First-principles data

We ran r2SCAN meta-GGA on HfPdAg (C2/m) and found that its mean Bader basin volume (Hf) is 13.6 Å³, its mean Bader basin volume (Pd) is 19.6 Å³ and its mean Bader basin volume (Ag) is 19.6 Å³.
We ran r2SCAN meta-GGA on Ba4Pd3Pt (Pmm2) and found that its mean Bader basin volume (Ba) is 28.7 Å³, its mean Bader basin volume (Pd) is 31.4 Å³ and its mean Bader basin volume (Pt) is 33.4 Å³.
We ran r2SCAN meta-GGA on KScCu2P2 (P-3m1) and found that its mean Bader basin volume (K) is 20.9 Å³, its mean Bader basin volume (Sc) is 10.5 Å³, its mean Bader basin volume (Cu) is 15.8 Å³ and its mean Bader basin volume (P) is 24.9 Å³.
When CrPd3Au4 (Immm) is calculated with r2SCAN meta-GGA, the mean Bader basin volume (Cr) is 10.9 Å³, the mean Bader basin volume (Pd) is 15.9 Å³ and the mean Bader basin volume (Au) is 17.6 Å³.
We ran r2SCAN+rVV10 on Fr2IF (P4/nmm) and found that its mean Bader basin volume (Fr) is 43.6 Å³, its mean Bader basin volume (I) is 62.0 Å³ and its mean Bader basin volume (F) is 17.6 Å³.
When HfZr2Se4 (C2/m) is calculated with r2SCAN meta-GGA, the mean Bader basin volume (Hf) is 14.1 Å³, the mean Bader basin volume (Zr) is 15.3 Å³ and the mean Bader basin volume (Se) is 28.3 Å³.
When CaCo2Ga (P63/mmc) is calculated with r2SCAN meta-GGA, the mean Bader basin volume (Ca) is 15.8 Å³, the mean Bader basin volume (Co) is 19.1 Å³ and the mean Bader basin volume (Ga) is 21.3 Å³.
When Ta3NbZn8 (P3m1) is calculated with r2SCAN meta-GGA, the mean Bader basin volume (Ta) is 17.2 Å³, the mean Bader basin volume (Nb) is 16.3 Å³ and the mean Bader basin volume (Zn) is 13.4 Å³.
When Bi(TeO3)I (P21/c) is calculated with r2SCAN+rVV10, the mean Bader basin volume (Bi) is 18.4 Å³, the mean Bader basin volume (Te) is 20.2 Å³, the mean Bader basin volume (I) is 45.4 Å³ and the mean Bader basin volume (O) is 13.6 Å³.
We ran r2SCAN meta-GGA on CuZn6Ga (P4/mmm) and found that its mean Bader basin volume (Cu) is 13.6 Å³, its mean Bader basin volume (Zn) is 13.9 Å³ and its mean Bader basin volume (Ga) is 16.4 Å³.
We ran r2SCAN meta-GGA on SrZn2P2 (P-3m1) and found that its mean Bader basin volume (Sr) is 18.4 Å³, its mean Bader basin volume (Zn) is 14.4 Å³ and its mean Bader basin volume (P) is 27.6 Å³.
When Sr2MgPd4In3 (P-4m2) is calculated with r2SCAN meta-GGA, the mean Bader basin volume (Sr) is 20.2 Å³, the mean Bader basin volume (Mg) is 8.2 Å³, the mean Bader basin volume (Pd) is 28.5 Å³ and the mean Bader basin volume (In) is 23.4 Å³.
We ran r2SCAN+rVV10 on C12H12NaO12Yb (C2221) and found that its mean Bader basin volume (Na) is 8.6 Å³, its mean Bader basin volume (Yb) is 11.7 Å³, its mean Bader basin volume (H) is 3.9 Å³, its mean Bader basin volume (C) is 8.3 Å³ and its mean Bader basin volume (O) is 16.3 Å³.
When GaN (P42/mnm) is calculated with r2SCAN meta-GGA, the mean Bader basin volume (Ga) is 9.6 Å³ and the mean Bader basin volume (N) is 14.2 Å³.
When La5CoRe3O16 (P-1) is calculated with r2SCAN+U, the mean Bader basin volume (La) is 17.7 Å³, the mean Bader basin volume (Co) is 9.1 Å³, the mean Bader basin volume (Re) is 9.8 Å³ and the mean Bader basin volume (O) is 12.3 Å³.
We ran r2SCAN meta-GGA on MoPt6Cu (P4/mmm) and found that its mean Bader basin volume (Mo) is 11.9 Å³, its mean Bader basin volume (Pt) is 16.0 Å³ and its mean Bader basin volume (Cu) is 10.3 Å³.